Calculated properties

With HSE06 on r²SCAN geometries, we obtain for an O atom (bonded to 1 Ga and 2 Zn; 3.93 Å from the defect) at an O vacancy holding one H (charge -1; as H on metal; the missing O was bonded to 1 Ga and 2 Zn; nearest metals Ga at 1.5 Å, Zn at 1.7 Å, Zn at 1.8 Å, Zn at 2.7 Å and Ga at 3.3 Å) in amorphous InGaZnO_x (In/Ga/Zn molar ratio 1/3/6) (remark: such values missed their lab check; a learned potential made the glass; metals trap two of the electrons, and in HSE06 such forms are almost never as stable as charge +1) a C_Q (e²qQ/h) of ¹⁷O of 5.80 MHz.